Q: What does MACE-MPA-0 (machine-learned potential) give for InGa4P2Sb3 in R3m (remark: without LO-TO splitting)?
A: The top optical phonon is 336 cm-1.

Q: What does HSE06 give for Ge substituting for As in chalcopyrite ZnSnAs2 in I-42d (1 in 16) (remark: doubtful: it includes the strain energy of another functional's geometry)?
A: The substitution energy is 1.44 eV.